B2 TiRu, at p = 1.5 GPa by PBEsol (remark: without LO-TO splitting) -> top zone-centre optical mode 235 cm-1
MnFe2 (space group P-3m1, #164) by LDA (remark: without LO-TO splitting) -> top zone-centre optical mode 303 cm-1
MgZnO2 (space group R-3m), +4.5% uniaxial strain along [0001] by PBE (remark: without LO-TO splitting) -> top zone-centre optical mode 500 cm-1
antifluorite rubidium selenide (space group Fm-3m, #225) by r2SCAN+D3(BJ)-ATM (remark: without LO-TO splitting) -> top zone-centre optical mode 105 cm-1
niobium tetratelluride (space group P4/mcc, #124) by PBE (remark: without LO-TO splitting) -> top zone-centre optical mode 217 cm-1
MgCd2TeO6 (space group Fm-3m, #225) by SevenNet-l3i5 (machine-learned potential) (remark: without LO-TO splitting) -> top zone-centre optical mode 808 cm-1
Sr2HfTiO6 (space group P4/m, #83) by MACE-MPA-0 (machine-learned potential) (remark: without LO-TO splitting) -> top zone-centre optical mode 771 cm-1
germanium selenide, two-dimensional crystal by PBE (remark: without LO-TO splitting) -> top zone-centre optical mode 232 cm-1